First-principles data

formula  space group  theory  remark  result
Mn2 Se4 Zn1  Fd$\bar{3}$m, no. 227  DFT (r2SCAN)  metallic, and in good metals electrons carry most of the heat  electronic thermal conductivity by Wiedemann Franz at 300 K (PBEsol) 7.8 W/(m K); bulk over shear modulus 3.69; longitudinal sound speed 4.16 km/s; transverse sound speed 1.85 km/s; mean sound speed 2.09 km/s; Debye temperature 224 K; minimum lattice thermal conductivity 0.56 W/(m K)
Ca6 O17 P4 Sr1  R$\bar{3}$m, no. 166  r2SCAN with spin–orbit coupling  -  valence spin splitting 0.00 meV; valence spin splitting coefficient α 0.00 eV Å; conduction spin splitting 0.00 meV; conduction spin splitting coefficient α 0.00 eV Å
Ir1 O4 Rh1  Cmmm, no. 65  hybrid DFT (HSE06)  -  sizes of the largest moments within atomic spheres (Ir) 0.57 μB; sizes of the largest moments within atomic spheres (O) 0.17 μB
Ba3 Ga2 O8 Ti1  P$\bar{3}$m1, no. 164  DFT (r2SCAN)  -  electron density of states mass 10 m_e; effective density of conduction states at 300 K 8.2e+20 per cm³; distance to the next conduction band 0.00 eV; hole mass 4.4 m_e; hole density of states mass 5.9 m_e; effective density of valence states at 300 K 3.6e+20 per cm³